DFT results

- Li2FeInO4 (I-4m2): r²SCAN, contact part B_hf at Fe (Fermi contact term) 29.1 T
- Fe4AlGe (C2/m), element: Fe: r²SCAN, contact part B_hf at Fe (Fermi contact term) 24.1 T
- MgFeGe2O6 (C2/c): r²SCAN, contact part B_hf at Fe (Fermi contact term) 22.0 T